Simulation summary

Nb₃Te₄ [P6₃/m] by AM05 -> density of states N(E) averaged over approximately E_F ± 0.4 eV 0.480 states/eV per atom
YRuGa₅ [P4/mmm], neutral point defect Ru_Y, periodic cell with 28 atoms by LDA -> density of states N(E) averaged over approximately E_F ± 0.4 eV 0.462 states/eV per atom